DFT results

compound & symmetry & functional & remark & net magnetic moment [μB per atom] & experimental value \\
\hline
hexagonal Mn$_3$Ge & P6$_3$/mmc, #194 & DFT-r2SCAN & - & 0.66 & Mn3Ge (D0_22, I4/mmm): saturation moment per atom = 0.23 μB (298 K, composition Mn3.4Ge) \\
AuGeSiP3 & Cm & DFT-HSE06 & - & 0.00 & - \\
Sc$_4$V$_{23}$HgGe$_{24}$ & C2, #5 & DFT-r2SCAN & - & 0.01 & - \\
Cu$_7$Ag & Pmmm, #47 & DFT-r2SCAN & - & 0.00 & - \\
CsMgI$_3$ & P6$_3$/mmc, #194 & r2SCAN+rVV10 & - & 0.00 & - \\
Ti$_6$GaSn & P$\bar{6}$m2, #187 & DFT-PBEsol & - & 0.00 & - \\
ErBiO3 & Ibca & DFT-HSE06 & 4f moments left out & 0.00 & - \\
AgCuGa$_2$Al$_8$S$_{16}$ & I$\bar{4}$m2, #119 & DFT-HSE06 & - & 0.00 & - \\
HfTiN$_2$ & P4/mmm, #123 & DFT-r2SCAN & - & 0.00 & - \\
Ba$_3$Sr$_2$Ca$_4$Mg$_3$Si$_6$O$_{24}$ & P3, #143 & DFT-r2SCAN & - & 0.00 & - \\
thortveitite-type Mn2P2O7 & C2/m & r2SCAN+U & - & 0.00 & - \\
ScGa3O6 & R3 & r2SCAN+U & - & 0.00 & - \\